Calculated properties

compound  symmetry  system  functional  remark  result
wurtzite AlN  P63mc  Ru on Al's site, charge -1, spin 1, about C3v symmetry, nucleus: Ru with 4 N at 2.11 to 2.13 Å, part of the defect and with the most spin  PBEsol on HSE06 geometries  transition-metal guests' couplings missed their lab check; the ground state is unsure; the orbital term is left out, and may be large  isotropic ¹⁰¹Ru hyperfine coupling a 30.4 MHz; axial ¹⁰¹Ru hyperfine coupling b (A∥ = a + 2b) 27.8 MHz
Mo diffusion along the coincidence interface of Ru(0001) with Ta-terminated WC-type TaN(0001)  -  matched at 16:13 surface cells, rotated by 13.9°, TaN strained by 2.2% and 2.2%  DFT-PBEsol  the same calculation in r2SCAN missed its lab check; an idealized interface  energy of the substitutional Mo above the most stable state of Mo there 0.00 eV
O-precovered Ru(0001) (0.25 ML, hcp sites, 2×2)  -  Cl atom (bonded to W; one of 2 alike) of intact adsorbed WCl5, surface concentration Γ = 0.99 nm⁻²  r2SCAN on r2SCAN+rVV10 geometries  -  Bader charge of Cl (ground state) -0.48 e; Bader charge of Cl (with the core hole, counting its charge) 0.06 e; adsorbate's gain of Bader electrons with the core hole (which overstates the charge transfer) 0.79; range of the initial-state Cl 2p3/2 shifts over the like atoms (highest less lowest) 0.22 eV
reaction Hf(NH2)(Cp)* + H* → Hf(NH2)* + CpH* on Hf/N-terminated HfN(100)  -  -  r2SCAN+rVV10//rev-vdW-DF2  the same calculation in rev-vdW-DF2 missed its lab check; close to its periodic image, so may depend on the cell's size; a lower minimum lies just before the saddle; only an estimate, as no saddle converged  activation barrier from the separately adsorbed reactants 2.39 eV
cubic BN (F-43m) with Si on 1.56% of the B sites (1.3×10²¹ cm⁻³)  -  periodic array of neutral dopants, at the undoped r2SCAN lattice, no spin-orbit coupling  HSE06 on r2SCAN geometries  not checked against measurements  shift of the valence band edge on doping (aligned at the host's cores) -0.048 eV; spectral weight kept by the valence band edge 99 %; share of the valence band edge on Si 0.2 %; shift of the conduction band edge on doping (aligned at the host's cores) -0.227 eV; spectral weight kept by the conduction band edge 98 %; share of the conduction band edge on Si 6.2 %
zirconium diboride  P6/mmm  fluorine trapped by the boron vacancy, F adjacent to 3 Zr and 4 B  DFT-r2SCAN  -  vibrational energy ħω of F in the fixed host (lowest of three modes) 42 meV; vibrational energy ħω of F in the fixed host (middle of three modes) 65 meV; vibrational energy ħω of F in the fixed host (highest of three modes) 65 meV
interstitial H in the subsurface of ferromagnetic Co(0001)  -  H coverage of 2.1 atoms/nm², most favorable site 2.15 to 4.3 Å beneath the surface  rev-vdW-DF2  -  absorption energy (H taken from gaseous ½ H2, negative if exothermic) 0.11 eV
zinc-blende ZnS  F-43m  diffusion of the Ti<sub>Zn</sub>-V<sub>Zn</sub> complex, path: the lowest for long-range travel, charge 0  DFT-r2SCAN  a rival form or path lies close; not checked against measurements  migration barrier at a hydrostatic volume change of -1.5% 1.270 eV; migration barrier at a hydrostatic volume change of +1.5% 1.208 eV; migration barrier at -2% biaxial strain in the (001) plane in the most favourable orientation 1.158 eV; migration barrier at +2% biaxial strain in the (001) plane in the most favourable orientation 1.147 eV; migration barrier at -1% strain under uniaxial stress along [110] in the most favourable orientation 1.200 eV; migration barrier at +1% strain under uniaxial stress along [110] in the most favourable orientation 1.221 eV
HZO  Pc  Ta<sub>Hf</sub>–Si<sub>Hf</sub> center, polar orthorhombic phase, Hf and Zr in alternate (001) planes, charge 0, spin 1/2, about C1 symmetry, nucleus: Ta with 7 O at 1.95 to 2.39 Å, part of the defect and with the most spin  PBEsol on HSE06 geometries  this charge is never the stable one  net spin on the atom (in its Voronoi cell) 0.514 electrons
cadmium telluride  F-43m  isotropic in-plane tensile strain, (111) orientation, out-of-plane lattice spacing optimized  DFT-r2SCAN  not checked against measurements; in r2SCAN an instability sets in before the peak  ideal biaxial strength (first peak of the true stress) 6.71 GPa; engineering biaxial strain at the peak stress 20 %; ratio of the ideal strength to the biaxial modulus 0.093
amorphous Ga-Zn oxide (Ga:Zn = 1:1)  -  O atom (bonded to 1 Ga and 2 Zn; 2.82 Å from the defect) at an O vacancy holding one H (charge -1; as H on metal; the missing O was bonded to 2 Ga and 2 Zn; nearest metals Ga at 1.7 Å, Zn at 2.1 Å, Ga at 2.3 Å, Zn at 2.4 Å and Zn at 2.8 Å)  DFT-r2SCAN  not checked against measurements; a learned potential made the glass; it may ionize in a larger cell; metals trap two of the electrons; without the cell's charged background, about 0.2 eV higher per unit of positive charge; with the core hole its sign may differ  initial-state O 1s binding-energy shift (relative to its element's mean in the defect-free film) -0.67 eV; initial-state O 1s binding-energy shift (relative to the same atom without the defect) -0.07 eV
reaction Rh(EtCp)(cod)* → Rh(cyclo[C(CHCH3)CHCHCHCH])(cod)* + H* on Rh(211) precovered with 7.9 O per nm²  -  1.78 nm² cell, cod: 1,5-cyclooctadiene  harmonic transition-state theory on optB88-vdW//rev-vdW-DF2  the same calculation in rev-vdW-DF2 missed its lab check on clean surfaces' barriers; the barrier may be too high, as the path starts above the reactants' lowest state; the surface itself rearranges; the layer rearranges into a higher form than its reference, and a lower one may exist; any barrier to entering the layer is left out; may be too fast, as any rise to the separated fragments isn't counted  log10 of the reaction probability per collision from the gas (300 °C, if the layer doesn't block it) -2.4
rutile SnO2  P42/mnm  Ga on Sn's site next to Sb on Sn's site, charge +1, spin 1/2, about Cs symmetry, nucleus: Sn with 6 O at 2.05 to 2.09 Å, 4.72 Å from the atom with the most spin, mean of 2 alike  r2SCAN on HSE06 geometries  -  net spin on the atom (in its Voronoi cell) -0.001 electrons
a single Ti adatom on Ag(111) under 3% of biaxial compression  -  -  RPBE  not checked against measurements  hopping diffusion barrier in the easiest direction 0.002 eV
single F-for-O substitution in an amorphous oxide with cation composition In:Ga:Zn = 2:1:2  -  O site, d(O–Zn) = 2.03, 2.08 Å and d(O–In) = 2.11, 2.25 Å in the pristine structure  DFT-HSE06  a learned potential made the glass; not checked against measurements; one site in one model; includes a lasting rearrangement of the glass  Fermi level, counted upwards from the conduction band minimum, at which the ion takes two electrons and parts into a neutral O vacancy and a distant ion (charge +1) 0.68 eV
molybdenum  Im-3m  interstitial B paired with interstitial O, 108-site supercell, pair separation 2.92 Å, 1 common host neighbor, B coordinated by 6 Mo and O by 5 Mo  PBEsol on rescaled r2SCAN geometries  not checked against measurements; the interaction reaches far, so further shells and periodic images may matter  binding energy (positive if they attract) 0.513 eV
hydroxylated (101) face of α-cristobalite SiO<sub>2</sub> with 4.9 OH nm⁻² present as single silanols  -  band of the C-C stretch of CH bonded to two C and Hf (mixed with the bend of CH bonded to two C and Hf; 2 modes per cell) at the reacting site after the step O-H* + HfCp(NMe2)3 → O-Hf(C5H5)(NMe2)2* + HNMe2, in-plane cell area of 1.6 nm²  DFT-PBEsol  not checked against measurements; the product may have lower forms  infrared intensity (per cell, field normal to the surface) 0.2 km/mol
N_O defect near the interface between amorphous Al<sub>2</sub>O<sub>3</sub> and the amorphous InGaZn<sub>4</sub>O<sub>7</sub> beneath it  -  2.3 Å from interface 1 in a-Al<sub>2</sub>O<sub>3</sub>, coordinated by 4 Al  DFT-HSE06  one site in one model; a metastable level; includes a wider rearrangement of the stack; not converged with the cell's size; its depth differs with its charge; this method missed its lab check  transition level above valence band of amorphous InGaZn4O7 (+3/+2) 2.28 eV; transition level below conduction band of amorphous InGaZn4O7 (+3/+2) 0.19 eV; transition level above valence band of amorphous Al2O3 (+3/+2) 2.26 eV; transition level below conduction band of amorphous Al2O3 (+3/+2) 3.18 eV; transition level above valence band of amorphous InGaZn4O7 (+2/+1) 1.55 eV; transition level below conduction band of amorphous InGaZn4O7 (+2/+1) 0.92 eV
an NbOI2-type monolayer of NbOCl2  -  at +4% strain along the halogen-bridged axis with the other axis held, uniform polarization reversal at fixed lattice  DFT-r2SCAN  not checked against measurements  switching barrier 26.45 meV per 8-atom cell
reaction NH<sub>3</sub>* + Br* → NH<sub>2</sub>* + HBr* on Mo/Si-terminated tetragonal MoSi<sub>2</sub>(110)  -  -  rev-vdW-DF2  -  N-H distance in the transition state (breaking bond) 1.71 Å; H-Br distance in the transition state (forming bond) 1.53 Å; magnitude of the transition state's imaginary frequency (rigid slab) 358 cm-1; net Bader charge on the adsorbate in the transition state -0.67 e; zero-point correction to the forward barrier -0.17 eV
ZrO<sub>2</sub>:Eu (Pca2₁, 6.25% cation-site substitution, 1.56% of O sites vacant for charge balance)  -  cell relaxed to zero stress, single Zr<sub>30</sub>Eu<sub>2</sub>O<sub>63</sub> SQS, lowest-energy polarization inversion path found with no imposed uniformity, 32 f.u.  DFT (LDA)  not checked against measurements  switching barrier 13.2 meV per formula unit
V2AlC  P63/mmc  Ag on C's site  DFT-r2SCAN  not checked against measurements  solution energy (against bulk Ag and diamond) 8.16 eV
pre-reaction complex of the gas-phase protonolysis WO<sub>2</sub>Cl<sub>2</sub> + CH<sub>3</sub>C(O)OH → WO<sub>2</sub>(CH<sub>3</sub>C(O)O)Cl + HCl  -  multiplicity: singlet  ωB97X-D3(BJ)  -  H-Cl distance (bond that the reaction forms) 4.33 Å; H-Cl Mayer bond order (bond that the reaction forms) 0.00
non-crystalline In-Zn oxide of metal composition In:Zn = 1:5  -  O atom (bonded to 2 In and 2 Zn; 3.93 Å from the defect) at an O vacancy with one H 2.7 Å away (charge -1; as H on metal; the missing O was bonded to 4 Zn; the metals nearest to the vacant site are Zn at 1.6 Å, Zn at 1.7 Å, Zn at 1.7 Å, Zn at 2.8 Å and Zn at 3.1 Å)  HSE06 on r2SCAN geometries  such values missed their lab check; a learned potential made the glass; metals trap two of the electrons, and in HSE06 such forms are almost never as stable as charge +1  quadrupole coupling C_Q of ¹⁷O 1.36 MHz